Computed values

formula & space group & theory & equilibrium electron-hole pair density of the undoped crystal at 300 K [cm⁻³] & equilibrium electron-hole pair density of the undoped crystal at 600 K [cm⁻³] & equilibrium electron-hole pair density of the undoped crystal at 900 K [cm⁻³] \\
\hline
hafnium silicon selenide & P4/nmm & HSE06+SOC & 6.2e+20 & 6.5e+20 & 7.1e+20 \\
antifluorite magnesium silicide & - & HSE06+SOC & 5.2e+14 & 3.4e+17 & 4e+18 \\